DFT-LDA run on PdSeS (space group P3m1, #156), isolated sheet, 5 ML finished: density of states within about 0.2 eV of the Fermi level = 0.357 states/eV per atom
rVV10 run on VTeSe4 (space group C2/m, #12), isolated sheet, 2 ML finished: density of states within about 0.2 eV of the Fermi level = 0.358 states/eV per atom, spin polarisation near the Fermi level = 74.88 %, largest spin moment on one atom = 1.304 μB
HSE12s run on MnSn4Te5 (space group I4), (110) surface, 6.9 Å film (remark: not the ground state) finished: calculated band gap = 1.2 eV
HSEsol+SOC run on CdHg3SeTe3 (space group Amm2), neutral Hg-on-Se antisite, 32-atom cell finished: calculated widest gap near the Fermi level = 0.277 eV, calculated gap between filled and empty levels = 0.277 eV